When SiGe5 (P6_3mc) is calculated with DFT-PBEsol, the single-crystal elastic constant C44 is 40.10 GPa, the Poisson's ratio (Hill) is 0.224, the Vickers hardness H_V from an empirical formula is 7.356 GPa, the longitudinal acoustic velocity (polycrystalline average) is 5.304 km/s, the aggregate shear-wave velocity V_S is 3.164 km/s and the θ_D^el is 370.7 K.
We ran PET-MAD-S 1.6 (machine-learned potential) on In4GaP5 (R3m) and found that its single-crystal elastic constant C44 is 28.84 GPa, its Poisson's ratio (Hill) is 0.288, its Vickers hardness H_V from an empirical formula is 4.967 GPa, its longitudinal acoustic velocity (polycrystalline average) is 4.894 km/s, its aggregate shear-wave velocity V_S is 2.671 km/s and its θ_D^el is 304.8 K.